First-principles data

Formula & System & Functional & Remark & IR intensity per cell with the field normal to the surface [km/mol] \\
\hline
otherwise H-passivated (110) surface of Si & band of the bend of SiH bonded to three Si (the lower in wavenumber of 2 such; one mode per cell) at the reacting site before the step SiH3CH3(g) → SiH2CH3* + H* (at two bonded surface atoms (bare Si and bare Si)), 1.3 nm² cell & r2SCAN+rVV10 & not checked against measurements; this method's intensities are noisy on Si and Ge, and weak ones by twofold or more & 0.2 \\